DFT results

With r2SCAN+rVV10, we obtain for K2NaIn3Cl6 (C2/m) an electron effective mass along b of 0.76 m_0, an effective mass of electrons along the ab-plane normal of 0.80 m_0 and an electron effective mass along a of 1.6 m_0.

With r2SCAN, we obtain for CsGa(SO4)2 (P-3) a mn* parallel to the (001) plane of 0.63 m_0 and a c-axis electron effective mass of 0.71 m_0.

Calculations on C5H5AgClN3O3 (P21212) with r2SCAN+rVV10 yield an electron effective mass along a of 2.0 m_0 and a c-axis electron effective mass of 25 m_0.

With r2SCAN+U, we obtain for AlMnYO5 (Pbam, #55) a c-axis electron effective mass of 2.4 m_0, an electron effective mass along b of 3.5 m_0 and an electron effective mass along a of 4.0 m_0.

Calculations on Cu3CaBa2F14 (C2/c, #15) with r2SCAN yield an electron effective mass along b of 5.8 m_0.

Calculations on C11H11N5O7 (P-1, #2) with r2SCAN+rVV10 yield an effective mass of electrons at an angle of 3° to the crystallographic a axis of 7.8 m_0 and an effective electron mass along a direction 4° from [010] of 20 m_0.

With r2SCAN, we obtain for double perovskite WMgCa2O6 an electron effective mass along b of 1.7 m_0, an effective mass of electrons at an angle of 23° to the crystallographic a axis of 2.1 m_0 and a conduction-band effective mass at 23° from the normal to the (001) plane of 2.4 m_0.

With r2SCAN+rVV10, we obtain for ErTb3Tl4S8 (R-3m, #166) a mn* parallel to the (001) plane of 1.3 m_0 and a c-axis electron effective mass of 0.74 m_0.

With r2SCAN, we obtain for AgSr3F7 (Cmcm, #63) a c-axis electron effective mass of 0.67 m_0, an electron effective mass along b of 0.68 m_0 and an electron effective mass along a of 0.75 m_0.

With r2SCAN+rVV10, we obtain for Rb3Tl3CdBr8 (R-3m) a mn* parallel to the (001) plane of 0.86 m_0 and a c-axis electron effective mass of 1.0 m_0.

Calculations on CaVP4O12 (C2/c) with r2SCAN+U yield an effective electron mass at 18° to the a* axis of 0.51 m_0, an electron effective mass along b of 0.53 m_0 and an electron effective mass in a direction tilted 18 degrees from the c axis of 0.59 m_0.

Calculations on Rb2PdCl4 (P4/mmm) with r2SCAN+rVV10 yield a mn* parallel to the (001) plane of 0.87 m_0 and a c-axis electron effective mass of 13 m_0.

With r2SCAN+rVV10, we obtain for ZrTeS2 (P21/m, #11) an effective mass of electrons at an angle of 2° to the crystallographic a axis of 0.072 m_0, an electron effective mass along b of 1.5 m_0 and a conduction-band effective mass at 2° from the normal to the (001) plane of 1.7 m_0.

With r2SCAN, we obtain for Pt5Nb4Ge5 (I-4, #82) a mn* parallel to the (001) plane of 0.76 m_0 and a c-axis electron effective mass of 0.30 m_0.

With r2SCAN+rVV10, we obtain for Nd2TeS2 (P-3m1, #164) a mn* parallel to the (001) plane of 0.48 m_0 and a c-axis electron effective mass of 0.81 m_0.

Calculations on CuAg2Br2Cl (Cmc21, #36) with r2SCAN+rVV10 yield an electron effective mass along b of 0.26 m_0, a c-axis electron effective mass of 0.33 m_0 and an electron effective mass along a of 0.43 m_0.

Calculations on GaPbTlF6 (P312, #149) with r2SCAN yield a mn* parallel to the (001) plane of 6.0 m_0 and a c-axis electron effective mass of 0.88 m_0.

With r2SCAN, we obtain for CuCaAs2O7 (P21/c, #14) an effective mass mn* for electrons 15° away from [10−1] of 14 m_0 and an electron effective mass along b of 26 m_0.

With r2SCAN+rVV10, we obtain for ULiRbS3 (Cmcm, #63) a c-axis electron effective mass of 3.0 m_0 and an electron effective mass along a of 25 m_0.

Calculations on SnHgRb2Br6 (R-3, #148) with r2SCAN+rVV10 yield a mn* parallel to the (001) plane of 0.24 m_0 and a c-axis electron effective mass of 0.34 m_0.

Calculations on SnI2 (C2/m, #12) with r2SCAN+rVV10 yield an electron effective mass along b of 0.26 m_0, an effective mass mn* for electrons 15° away from [10−1] of 0.50 m_0 and a conduction-band effective mass at 22° from the normal to the (001) plane of 0.83 m_0.

Calculations on GaNa2KO3 (Pnma, #62) with r2SCAN yield an electron effective mass along b of 0.38 m_0, a c-axis electron effective mass of 0.40 m_0 and an electron effective mass along a of 0.42 m_0.

Calculations on C11H15N3O6 (P-1, #2) with r2SCAN+rVV10 yield an effective mass mn* for electrons 8° away from [1−10] of 16 m_0.

Calculations on Pa2IBr8 (C2/m, #12) with r2SCAN+rVV10 yield a c-axis electron effective mass of 1.3 m_0.